DFT results

r2SCAN on HSE06 geometries predicts that a C–vacancy defect pair (C_Si–Va_Si) in low quartz (silica) (charge -3, spin 1/2, about C1 symmetry, nucleus: Si with 4 O at 1.58 to 1.65 Å, 3.59 Å from the atom with the most spin) (remark: HSE06, which gave the structure, may spread the hole too far) has a net spin on the atom (in its Voronoi cell) of 0.013 electrons. DD-PBE0 on HSE06 geometries predicts that a C–H defect pair (C_i–H_i) in c-silicon (charge 0, spin 1/2, about C1 symmetry, nucleus: Si with 1 C at 1.91 Å and 3 Si at 2.32 to 2.44 Å, 2.77 Å from the atom with the most spin) has a net spin on the atom (in its Voronoi cell) of 0.022 electrons. PBEsol on HSE06 geometries gives an O substitutional on C (O_C) in 3C-silicon carbide (3C polytype, charge +1, spin 1/2, about Td symmetry, nucleus: Si with 4 C at 1.87 to 1.89 Å, 3.09 Å from the atom with the most spin, mean of 12 alike) (remark: the cell is far too small for this state) a net spin on the atom (in its Voronoi cell) of 0.009 electrons. DD-PBE0 on HSE06 geometries gives a Zr substitutional on Hf (Zr_Hf) in baddeleyite-type hafnia (charge -1, spin 1/2, about C1 symmetry, nucleus: Hf with 7 O at 2.07 to 2.25 Å, 3.32 Å from the atom with the most spin) a net spin on the atom (in its Voronoi cell) of 0.083 electrons. DD-PBE0 on HSE06 geometries gives a N substitutional on O (N_O) in cubic yttria (Ia-3) (charge 0, spin 1/2, about C1 symmetry, nucleus: Y with 5 O at 2.26 to 2.32 Å and 1 N at 2.29 Å, 2.29 Å from the atom with the most spin) a net spin on the atom (in its Voronoi cell) of -0.006 electrons. PBEsol on HSE06 geometries predicts that a vacant N site (Va_N) in beta-silicon nitride (P6_3/m) (charge +2, spin 1/2, on the N site with 3 Si at a mean 1.73 Å, about Cs symmetry, nucleus: Si with 3 N at 1.68 Å, 3.5 Å from the atom with the most spin) (remark: this charge is never the stable one) has a net spin on the atom (in its Voronoi cell) of 0.182 electrons. HSE predicts that interstitial Cu (Cu_i) in alpha-aluminum oxide (charge 0, spin 1/2, about C1 symmetry, nucleus: Cu with 6 O at 2.01 to 2.35 Å and 2 Al at 2.12 to 2.28 Å, part of the defect, 2.12 Å from the atom with the most spin) (remark: this charge is never the stable one) has a net spin on the atom (in its Voronoi cell) of 0.231 electrons, a net s spin on the atom (in its PAW sphere) of 0.101 electrons, a net p spin on the atom (in its PAW sphere) of 0.031 electrons and a net d spin on the atom (in its PAW sphere) of 0.016 electrons. HSE gives interstitial Zr (Zr_i) in monoclinic zirconium dioxide (charge -1, spin 1/2, about C1 symmetry, nucleus: Zr with 7 O at 2.04 to 2.34 Å, 4.19 Å from the atom with the most spin) a net spin on the atom (in its Voronoi cell) of -0.061 electrons, a net s spin on the atom (in its PAW sphere) of -0.006 electrons and a net d spin on the atom (in its PAW sphere) of -0.046 electrons.